Simulation summary

Compound, Symmetry, System, Method, Remark, Work function change relative to the clean surface [eV]
Cu, "Fm-3m, #225", "P adatom on the (111) surface, unreconstructed stepped (332) surface, 11.7 Å wide terraces, close-packed B steps with triangular microfacets, one P at the terrace center every 7.6 Å parallel to the step, each bound to 4 terrace Cu", PBEsol, converged only to about 0.04 eV, 0.16
Co, "Fm-3m, #225", "C adatom on the (111) surface, bulk-terminated stepped (332) surface, B-type close-packed step with a triangular microfacet, 11.3 Å terraces, C at the step, one per 7.3 Å of step length, coordinated to 1 Co at the step foot, 2 on the terrace and 2 at the step edge", PBEsol, converged only to about 0.04 eV, 0.10